Simulation summary

1. HfTiN2 [R-3m]: r2SCAN+DMFT at 600 K magnetic ions' share of the states at the poorer edge of the gap by DMFT, taken as 0 if there is no gap or a wide band sets it 0.00 %
2. KCo4O8 [I4/m, tetragonal], j: 1.25, double counting: following, bands: r2scan, kelvin: 600: r2SCAN+DMFT at 600 K with J = 1.25 eV magnetic ions' share of the states at the poorer edge of the gap by DMFT, taken as 0 if there is no gap or a wide band sets it 0.00 %